Calculated properties

β-Si3N4(0001) with 6.0 NH2/nm² and 6.0 NH/nm², loss peak (mostly the antisymmetric C-H stretch of CH3 bonded to N; the higher in wavenumber of 2 such) in the infrared difference spectrum (after less before, reacting groups only, field normal to the surface, 20 cm-1 line width) of the step N-Hf(NH2)(NMe2)2* + NH3 → N-Hf(NH2)2(NMe2)* + HNMe2 (earlier: Hf(NMe2)4 binds at N-H and loses NMe2 as HNMe2, then NH3 replaces the grafted group's NMe2 with NH2, releasing HNMe2), computational cell 1.5 nm² in area
functional: r2SCAN+rVV10
remark: such values missed their lab check in r2SCAN+rVV10; the product may have lower forms
vibrational frequency in the harmonic approximation: 2959 cm-1